At the HSE06 hybrid DFT level, Co(Zn) in spinel zinc gallate (#227) (sublattice concentration 1/4) shows an energy of substitution of -0.01 eV. At the DFT (PBEsol) level, Pb(Ge) in Ba₂GeSe₄ (#11) (sublattice concentration 1/4) shows an energy of substitution of 1.26 eV. According to r2SCAN+rVV10, Mn(Cr) in MoCrY₂CSi₂ (#8) (sublattice concentration 1/4) (remark: doubtful: it includes the strain energy of another functional's geometry) has an energy of substitution of -0.35 eV. At the DFT (PBEsol) level, Co(Si) in tantalum disilicide (TaSi₂) (#153) (sublattice concentration 1/18) shows an energy of substitution of 1.27 eV. According to DFT (PBEsol), Cd(In) in Al₄InP₃Sb₂ (#160) (sublattice concentration 1/4) has an energy of substitution of 0.31 eV. At the mBEEF level, Mo(Hf) in orthorhombic-II hafnium oxide (sublattice concentration 1/8) (remark: doubtful: it includes the strain energy of another functional's geometry) shows an energy of substitution of 6.13 eV. At the DFT (PBEsol) level, Fe(Cu) in wurtzite-stannite HgCu₂SiS₄ (sublattice concentration 1/8) shows an energy of substitution of 1.01 eV. According to vdW-DF-C09, La(Y) (next to 10 Ga and 3 Ni) in intermetallic Y₂RuNiGa₄ (#38) (sublattice concentration 1/8) (remark: doubtful: it includes the strain energy of another functional's geometry) has an energy of substitution of 0.54 eV. According to r2SCAN+rVV10, Cl substituting for S (3-fold site) in Sb2S2Se (C2/m) (1 in 12) (remark: doubtful: it includes the strain energy of another functional's geometry) has an energy of substitution of 0.11 eV. At the DFT (PBEsol) level, W(Sc) (next to 3 C) in GaSc₃CN (#164) (sublattice concentration 1/18) shows an energy of substitution of -1.76 eV. At the r2SCAN+rVV10 level, Bi substituting for Ta in L12 TaCo3 (Pm-3m) (1 in 8) shows an energy of substitution of 3.20 eV. At the r2SCAN meta-GGA level, Cl(O) in strontium aluminum oxide (Sr₃AlO) (#221) (sublattice concentration 1/8) shows an energy of substitution of 2.40 eV.